Simulation summary

Compound	Space group	Method	Result
K$_{2}$NaLiS$_{2}$	Ibam	r²SCAN shifted to the HSE06 gap	static index of refraction (electronic only) 1.86; electronic part of the relative permittivity (ε$_{el}$) 3.45; n(589 nm) 1.92; long-wavelength birefringence 0.020; birefringence at 589 nm 0.024; Abbe number 19
ordered Hf$_{0.5}$Ti$_{0.5}$Au$_{3}$	C2/m	r²SCAN	ΔE$_{f}$ -0.38 eV atom⁻¹
Zr$_{2}$ZnAl$_{3}$	R$\bar{3}$m	r²SCAN	reflectance at 450 nm 53 %; reflectance at 550 nm 54 %; reflectance at 633 nm 56 %; reflectance at 650 nm 55 %
BaPd$_{2}$SnAs	I4/mmm	r²SCAN	unscreened Drude plasma frequency ħω_p 4.38 eV; lowest bare plasma energy over all polarisations 3.05 eV; lowest plasmon energy 12.39 eV; localized surface plasmon resonance quality factor −ε$_{1}$/ε$_{2}$ at 633 nm 0.25; solar absorptance of an opaque sample 44 %; visible transmittance T$_{vis}$ at a film thickness of 10 nm 40 %
Rb4AgAuBi2	C2/m	r²SCAN+rVV10	energy above the hull (EAH) 0.0 meV atom⁻¹; cohesive energy per atom 2.36 eV atom⁻¹; ρ$_{calc}$ 5.80 g/cm^3; heat of formation with spin-orbit effects included -0.420 eV atom⁻¹
Heusler Ni$_{2}$NbGa	-	r²SCAN	Re ε$_{r}$ at 633 nm wavelength 13; imaginary part of the relative permittivity at 633 nm 19
MgInSn$_{2}$	P4/mmm	r²SCAN	Re ε$_{r}$ at 633 nm wavelength -33; imaginary part of the relative permittivity at 633 nm 22
W$_{5}$Mo	C2/m	r²SCAN	free-carrier plasma frequency 7.23 eV; rms Fermi velocity ⟨v_F²⟩^(1/2) 8.90 ×10⁵ m/s; product of resistivity and mean free path 8.90 ×10⁻¹⁶ Ω m²; minimum plasma energy ħω_p 7.15 eV; maximum plasma energy ħω_p 7.32 eV; ρλ along the most favorable axis 8.57 ×10⁻¹⁶ Ω m²
ordered Ca$_{4}$Sb$_{2.5}$As$_{0.5}$	I$\bar{4}$	r²SCAN+rVV10	DOS at the Fermi level (SOC included) 0.58 per eV per atom
TaWSe4	P-6m2	r²SCAN+rVV10	elastic constant C$_{11}$ 183 GPa; elastic constant C$_{12}$ 51.0 GPa; elastic constant C$_{13}$ 13.3 GPa; elastic constant C$_{33}$ 41.0 GPa; elastic constant C$_{44}$ 9.8 GPa
AlSnPo	R$\bar{3}$m	HSE06	theoretical E$_{g}$ (with SOC) 0.00 eV
Cs3Ag2HP4O14	P-1	r²SCAN shifted to the HSE06 gap	static index of refraction (electronic only) 1.81; electronic part of the relative permittivity (ε$_{el}$) 3.26; n(589 nm) 2.18; long-wavelength birefringence 0.544; birefringence at 589 nm 1.366; direct absorption edge (α = 1 μm⁻¹) 2.41 eV